r2SCAN run on ordered Cd0.25Hg0.5Zn0.25Te (No. 38) finished: hole mass (harmonic mean over directions) = 0.080 m_e, highest zone-centre vibration of the computed cell = 160.8 cm⁻¹, energy of mixing from Cd3ZnTe4 and Hg3ZnTe4 in the Amm2 structure = 1.608 meV/atom
PBEsol run on ordered AlSiAs0.75P0.25 (No. 8) finished: hole mass (harmonic mean over directions) = 0.245 m_e, shear modulus (Hill average) = 45.97 GPa, Young's modulus (Hill average) = 115.7 GPa, highest zone-centre vibration of the computed cell = 473.2 cm⁻¹, energy of mixing from AlSiP and AlSiAs in the P3m1 structure = 0.366 meV/atom, Poisson's ratio (Hill average) = 0.258
r2SCAN+D4 run on Ca2Br7Cl (P1) finished: hole mass (harmonic mean over directions) = 1.520 m_e
LDA run on KAuCl2 (R-3m) finished: hole mass (harmonic mean over directions) = 1.672 m_e